{"formula": "Si(100)-(2×1), with one H on each dimer atom", "case": "etch step (*Si)2(*SiH)GeH + H2O2(g) → (*Si)(*SiH)GeH(OH) + *Si(OH) (H2O2 breaking the Ge-Si back bond; Ge in place of the reacting Si atom), 1.18 nm² cell", "xc": "rev-vdW-DF2//r²SCAN+rVV10", "remark": "not checked against measurements", "adsorption energy before reaction (negative if bound) [eV]": -0.27, "reaction energy (from the separated reactants to the product) [eV]": -3.28}
{"formula": "5-layer stack of MoS2 in AbA BaB CbC BaB AbA stacking", "case": "stacking listed bottom to top, anions in uppercase", "xc": "DFT (LDA)", "remark": "not checked against measurements", "valence band maximum relative to the vacuum above [eV]": -5.453, "conduction band minimum relative to the vacuum above [eV]": -4.641}
{"formula": "CuAu-ordered GaAlAs2", "case": "Mg(Al), chemically ordered alloy", "xc": "DFT-HSE06", "remark": "not checked against measurements", "highest stable charge [e]": 0.00, "lowest stable charge [e]": -1}
{"formula": "amorphous InGaZnO_x (In/Ga/Zn molar ratio 1/3/2)", "case": "O atom (bonded to 1 In and 2 Ga; 3.97 Å from the defect) at an O vacancy (charge +2; the missing O was bonded to 2 In, 1 Ga and 1 Zn; nearest metals In at 2.1 Å, Ga at 2.2 Å, Zn at 2.5 Å, Zn at 3.6 Å and In at 3.6 Å)", "xc": "DFT-r2SCAN", "remark": "not checked against measurements; a learned potential made the glass; without the cell's charged background, about 0.2 eV higher per unit of positive charge; with the core hole its sign may differ", "initial-state O 1s binding-energy shift (relative to its element's mean in the defect-free film) [eV]": 0.41, "initial-state O 1s binding-energy shift (relative to the same atom without the defect) [eV]": -0.20}
{"formula": "monoclinic (P21/c) ZrO2 with Ni on 6.25% of the cation sites and compensating vacancies on 3.12% of the O sites", "case": "stress-free, one quasi-random Zr30Ni2O62 cell", "xc": "HSE06 on r²SCAN+rVV10 geometries", "remark": "not checked against measurements", "highest filled level relative to the polar Pca21 phase's (aligned at the anions) [eV]": -0.08, "lowest empty level relative to the polar Pca21 phase's (aligned at the anions) [eV]": -0.08}
{"formula": "amorphous InGaZnO4 quenched at 3 K/ps", "case": "O atom (bonded to 2 In and 1 Ga; 2.92 Å from the defect) at an O vacancy holding one H (charge -1; as H on metal; the missing O was bonded to 2 In and 1 Ga; nearest metals Ga at 1.5 Å, In at 1.8 Å, In at 2.3 Å, Zn at 3.1 Å and Zn at 3.2 Å)", "xc": "LAK on r²SCAN geometries", "remark": "such values missed their lab check; a learned potential made the glass; it may ionize in a larger cell; metals trap two of the electrons, and in HSE06 such forms are almost never as stable as charge +1", "quadrupole coupling C_Q of ¹⁷O [MHz]": 3.62}
{"formula": "amorphous InGaZnO_x (In/Ga/Zn molar ratio 5/1/3)", "case": "O atom (neighbours Ga at 1.79 Å (which has 3 O), Zn at 2.01 Å (4 O), In at 2.16 Å (6 O); 3.21 Å from the defect) at an O vacancy (charge +1; the missing O was bonded to 2 In, 1 Ga and 1 Zn; nearest metals Ga at 2.1 Å, In at 2.2 Å, In at 2.5 Å, Zn at 2.5 Å and In at 3.5 Å)", "xc": "HSE06 on r²SCAN geometries", "remark": "a learned potential made the glass; the structure isn't a minimum in HSE06; it may ionize in a larger cell; this form is never the stable one in HSE06", "net s spin on the atom (in its PAW sphere) [electrons]": 0.004, "net p spin on the atom (in its PAW sphere) [electrons]": 0.035}
{"formula": "Σ27 (115)[1-10] symmetric tilt grain boundary in rock-salt TiC", "xc": "DFT-r2SCAN", "remark": "not checked against measurements", "grain boundary energy [J/m²]": 1.878, "excess volume per area [Å]": 0.41}